Within DFT (PBEsol), the band of the symmetric Si-H stretch of SiH2 bonded to Cl and Si (one mode per cell) at the reacting site after the step SiH2Cl2(g) → SiH2Cl* + Cl* (at the two atoms of one dimer (bare Si and bare Si)) on Si(001)-2×1 with adsorbed H on all spectator sites (in-plane cell area of 2.4 nm²) (remark: not checked against measurements; the product may have lower forms) is found to have a surface-normal component of the infrared intensity per cell of 3.2 km/mol. Within r²SCAN+rVV10, the band of the O-H stretch of hydrogen-bonded OH bonded to Si (one mode per cell) at the reacting site after the step Hf-O-H* + HfCl4 → Hf-O-HfCl3* + HCl (earlier: HfCl4 binds at O-H and loses Cl as HCl, then H2O replaces the grafted group's Cl with OH, releasing HCl (three times)) on α-cristobalite SiO2(101) with 4.9 single silanols per nm² (1.6 nm² cell) (remark: not checked against measurements; the product may have lower forms) is found to have a surface-normal component of the infrared intensity per cell of 110 km/mol.